Simulation summary

| Compound | Space group | Case | Theory | Remark | Result | experiment |
|---|---|---|---|---|---|---|
| Zr3Ti2N5 | C2/m | - | AM05 | - | density of states within about 0.2 eV of the Fermi level 0.409 states/eV per atom | - |
| BiFeO3 (bismuth iron oxide) | R3c | (0001) in-plane biaxial strain of -1% | PBEsol | not the ground state | calculated band gap 0.00 eV | - |
| HfTiRu2O8 | P2/m | -1.2% uniaxial strain along [100] | r²SCAN | - | calculated band gap 0.00 eV | - |
| PbCaSn2O6 | P4/mmm | - | PBE | - | formation energy -1.75 eV per atom | - |
| YSc2Ga3N6 | C2/m | - | PET-OMAD-S (machine-learned potential) | - | formation energy -0.95 eV per atom | - |
| VMo4 | Fmmm | uniaxial strain ε = -3% along [100] | PBE | - | calculated band gap 0.00 eV | - |
| HfZrN2 | P-6m2 | - | PET-OMat-S (machine-learned potential) | - | volume 11.9 Å³ per atom | - |
| rock salt stannous telluride | Fm-3m | - | HSE06 | - | calculated band gap 0.26 eV | band gap = 0.18 eV |
| Nb5O12 | C2 | +1.6% (100) biaxial strain, out-of-plane dimension fixed | MACE-MPA-0 (machine-learned potential) | doubtful: it relaxed to a cell whose proportions differ from the given one's by over 8% | energy relative to the unstrained cell 1.895 meV/atom; mean in-plane stress, positive in tension 1.090 GPa | - |
| La2Pt3Pd3 | P-4m2 | (100) in-plane biaxial strain of +1% | PBEsol | doubtful | density of states within about 0.2 eV of the Fermi level 0.540 states/eV per atom | - |
| PbHf2SiO8 | P2 | - | PBE | - | density 8.602 g/cm³; mean distance to the nearest neighbour 1.928 Å; lattice constant a 4.744 Å; lattice constant b 5.685 Å; lattice constant c 5.158 Å; β of the conventional cell 91.87 ° | - |
| Fe2CoPd | P4/mmm | -3.6% uniaxial strain along [001] | EAM (force field) | - | energy relative to the unstrained cell -0.291 meV/atom; uniaxial stress, positive in tension 0.480 GPa | - |
| Fe2RuNiB2 | Fmm2 | - | PBE | - | density of states within about 0.2 eV of the Fermi level 0.798 states/eV per atom; spin polarisation near the Fermi level -29.95 %; largest spin moment on one atom 2.088 μB | - |
| Sr2TiSnO6 | Fm-3m | - | PBEsol | doubtful | electron effective mass 2.95 electron masses | - |
| GaB3P4 | P-43m | chemically ordered, P-42m | PBEsol | - | volume 13.5 Å³ per atom | - |
| Hf2NbCN2 | I4mm | - | r²SCAN | - | density of states within about 0.2 eV of the Fermi level 0.284 states/eV per atom | - |
| SnSb2Te4 | I-4m2 | uniaxial strain ε = -2% along [001] | PBEsol | - | mean transverse strain 0.082 % | - |
| Pb4SSe3 | Imma | - | r²SCAN | doubtful: the cells may differ in a second way, such as a distortion that only some of them made, so their differences needn't come from the stated change | volume 28.6 Å³ per atom | - |
| NiCoN2Cl2 | Amm2 | on the lattice of NiZnN2Cl2 | rev-vdW-DF2 | - | mean distance to the nearest neighbour 1.950 Å; mean distance from the Co site to its 2 nearest neighbours 1.811 Å | - |
| PdPtNi6 | P4/mmm | - | optB88-vdW | - | magnetic moment 0.59 μB per atom | - |
| CuSbTe2 (copper antimony ditelluride) | R-3m | - | PET-OMat-S (machine-learned potential) | - | volume 26.0 Å³ per atom | - |
| CsKSnCl6 | F-43m | ε = -2.4% along [001], all other strain components zero | PBE | - | mean distance to the nearest neighbour 2.741 Å; shortest distance from Sn to its first shell of neighbours 2.468 Å; longest distance from Sn to its first shell of neighbours 2.477 Å | - |
| WSe3 (tungsten triselenide) | P6/mmm | - | PBEsol | - | volume 31.8 Å³ per atom | - |
| L12 Fe3Ga | Pm-3m | ferromagnetically ordered | PW91 | - | magnetic moment 1.71 μB per atom | - |
| HfZr2N3 | P63/mmc | - | PET-OMat-S (machine-learned potential) | - | volume 12.0 Å³ per atom | - |
| Cu2Cr2PAs | P4mm | +3.6% shear strain between [110] and [001] | PET-OMat-S (machine-learned potential) | - | energy relative to the unstrained cell 2.233 meV/atom; shear stress 1.484 GPa | - |
| Ca3Hf3Ge2C2 | P-4m2 | - | PBEsol | - | density of states within about 0.2 eV of the Fermi level 0.475 states/eV per atom | - |
| TiMoS2Se2 | P3m1 | (0001) in-plane biaxial strain of +3% | rVV10 | - | lattice constant a 3.463 Å; lattice constant c 12.38 Å; density 4.724 g/cm³; mean distance to the nearest neighbour 2.516 Å; shortest distance from S to its first shell of neighbours 2.445 Å; longest distance from S to its first shell of neighbours 2.486 Å | - |
| β-trisilicon tetranitride | - | starting from the P63 structure | PBE | - | energy relative to the P63/m structure 0.00 meV/atom | - |
| ZrReS4 | P-6m2 | keeping the MoReS4 lattice | PBEsol+D3(BJ)-ATM | - | density of states within about 0.2 eV of the Fermi level 0.745 states/eV per atom | - |
| SnGe | P63/mmc | - | PBE | doubtful | density of states within about 0.2 eV of the Fermi level 0.494 states/eV per atom | - |
| Ti2W5 | Fmmm | +2% uniaxial strain along [100] | PBEsol | - | calculated band gap 0.00 eV | - |